First-principles data

We ran DFT-r2SCAN on CuFeSi (space group No. 63) (at 4 GPa) and found that its net magnetic moment is 0.00 μB per atom.
When AuCrTe2 (space group Cm) (on the lattice of AgCrTe2) is calculated with DFT-HSE06, the net magnetic moment is 0.00 μB per atom.
We ran PBE0 on V3PO7 (space group R3m) (spins up-up-down) and found that its net magnetic moment is 0.18 μB per atom.
When NbVI6 (space group P-31m) (+1.5% uniaxial strain along [11-20], other dimensions held) is calculated with DFT (LDA), the net magnetic moment is 0.37 μB per atom.
We ran DFT (LDA) on L12 AlFe3 and found that its net magnetic moment is 1.56 μB per atom. In the lab, AlFe3 (Fm-3m) shows a saturation moment per atom of 1.3 μB.
When Nb2FeLaO7Cl (space group No. 123) is calculated with DFT-HSE06, the net magnetic moment is 0.33 μB per atom.
We ran vdW-DF-C09 on Al4CoPt5 (space group No. 123) and found that its net magnetic moment is 0.18 μB per atom.
When NiPt6Fe (space group No. 123) ((001) plane strained biaxially by +2%) is calculated with DFT-PBEsol, the net magnetic moment is 0.60 μB per atom.
When VFe2Pt2 (space group C2/m) is calculated with DFT-r2SCAN (remark: doubtful), the net magnetic moment is 0.90 μB per atom.
We ran DFT-HSE06 on Co2RuGeSi2 (space group No. 38) (under uniaxial strain of +2% in the [001] direction, other dimensions fixed) and found that its net magnetic moment is 0.33 μB per atom.
When NaFeH3 (space group P63/mmc) (spins up-up-down-down) is calculated with DFT-HSE06, the net magnetic moment is 0.00 μB per atom.
We ran DFT-r2SCAN on V2FeNi3 (space group P4/mmm) and found that its net magnetic moment is 0.59 μB per atom.
We ran DFT-HSE06 on Ni8Co4Fe (space group No. 12) (at 6 GPa) and found that its net magnetic moment is 1.30 μB per atom.
When Fe2P2O7 (space group C2/m) (+1% uniaxial strain along [010]) is calculated with TASK, the net magnetic moment is 0.73 μB per atom.
When Ni7Hf (space group No. 187) is calculated with rVV10, the net magnetic moment is 0.13 μB per atom.
When CrNi3As2 (space group Ibam) is calculated with r2SCAN+rVV10, the net magnetic moment is 0.44 μB per atom.
When PdCr2Te6 (space group No. 162) (at 2 GPa) is calculated with DFT (LDA), the net magnetic moment is 0.55 μB per atom.
We ran WC on Mn2VSi (space group No. 123) ((001) plane strained biaxially by +1.5%) and found that its net magnetic moment is 0.22 μB per atom.
We ran mBEEF on CeZnPO (space group R-3m) and found that its net magnetic moment is 0.25 μB per atom.
We ran DFT-PBEsol on Gd2S2Te (space group P-3m1) (on the lattice of Ac2S2Te) and found that its net magnetic moment is 2.80 μB per atom.
We ran DFT (LDA) on Al2PdIr2FeTi2 (space group No. 115) and found that its net magnetic moment is 0.06 μB per atom.
When MnRbSb (space group No. 129) (cell parameters taken from RbMnBi) is calculated with DFT (LDA), the net magnetic moment is 1.48 μB per atom.
When PtCoRhTa (space group No. 47) (uniaxially strained by +0.5% along [001]) is calculated with DFT-r2SCAN, the net magnetic moment is 0.23 μB per atom.
We ran DFT-HSE06 on Mn4GeTe5 (space group No. 166) (remark: not the ground state) and found that its net magnetic moment is 2.00 μB per atom.